DFT results

## MgAl2Se2S2 [C2]
TM results
remark: doubtful
me*: 0.41 mₑ

## Lu4SO7 [Cm]
HSE06 results
me*: 1.43 mₑ

## La2YLuO4Te2 [Amm2]
r2SCAN+rVV10 results
me*: 3.77 mₑ

## Al₂TaNbO₈ [P2]
PBEsol results
me*: 1.60 mₑ

## BaSeAs₂O₈ [C2/m]
r²SCAN results
me*: 0.68 mₑ

## RbLi₂SbBr₆ [R-3]
EV93 results
me*: 1.01 mₑ

## Ba₂SI₂ [C2/m]
r2SCAN+D3(BJ) results
remark: doubtful
me*: 0.83 mₑ

## Cu₄Zn₂Si₂S₆TeSe [Pm]
r²SCAN results
me*: 0.22 mₑ

## Sn₄SSe₇ [Cm], 2D sheet, 2 monolayers
HSE06+D3(BJ) results
remark: doubtful
me*: 0.31 mₑ

## Al5N3As2 [C2]
LDA results
me*: 0.28 mₑ

## ScTlGeCl₆ [P312]
vdW-DF3-opt2 results
remark: doubtful
me*: 3.36 mₑ

## BaCuO₄ [P-1]
GAM results
remark: doubtful
me*: 3.01 mₑ